{"compound": "N2H4* → 2 NH2* on C6H6-precovered Mo(110) (1.1 C6H6/nm²)", "system": "supercell area of 1.75 nm²", "method": "optB88-vdW//rev-vdW-DF2", "remark": "the same calculation in rev-vdW-DF2 missed its lab check on clean surfaces' barriers; the clean surface's cell may differ in width", "difference in gas-referenced transition-state energy between the covered and clean surfaces (covered − clean) [eV]": 0.35}
{"compound": "hexagonal La2O3", "space_group": "P-3m1", "system": "Hf on La's site next to interstitial O, charge +2, spin 1/2, about C1 symmetry", "method": "HSE", "combined contribution of all hafnium atoms to the net spin magnetisation [electrons]": -0.01, "combined contribution of all lanthanum atoms to the net spin magnetisation [electrons]": -0.01, "combined contribution of all oxygen atoms to the net spin magnetisation [electrons]": 1.02}
{"compound": "I atom transfer from adsorbed AlH2I to the Al-terminated NiAl(100) surface, leaving AlH2*", "method": "harmonic transition-state theory on optB88-vdW//rev-vdW-DF2", "remark": "the same calculation in rev-vdW-DF2 missed its lab check on barriers", "200 °C forward rate constant, log10(k/s⁻¹)": 11.8, "300 °C forward rate constant, log10(k/s⁻¹)": 11.9, "400 °C forward rate constant, log10(k/s⁻¹)": 11.9, "log10 of the reverse reaction rate per site in s⁻¹ at unit coverages and 300 °C": 8.2, "reactive sticking coefficient at 300 °C (log10)": 0.0}
{"compound": "amorphous Ga-Zn mixed oxide with a molar Ga-to-Zn ratio of 5:1", "system": "O atom (bonded to 2 Ga and 2 Zn at 1.88 to 2.09 Å), quenched structure 3, no defects", "method": "HSE06 on r2SCAN geometries", "remark": "such values missed their lab check; a learned potential made the glass", "electric quadrupole coupling constant C_Q of the O-17 nucleus [MHz]": 2.09}